Simulation summary

An O atom (bonded to 1 In, 1 Ga and 1 Zn; 2.51 Å from the defect) at an O vacancy holding one H (charge -1; as H on metal; the missing O was bonded to 2 In, 1 Ga and 1 Zn; nearest metals Zn at 1.6 Å, Ga at 2.2 Å, In at 2.4 Å, Ga at 3.1 Å and In at 3.3 Å) in a-InGaZnO4 was studied in HSE06 on r2SCAN geometries (remark: such values missed their lab check; a learned potential made the glass; metals trap two of the electrons, and in HSE06 such forms are almost never as stable as charge +1), where its ¹⁷O quadrupole coupling C_Q (eQV_zz/h) equals 2.88 MHz.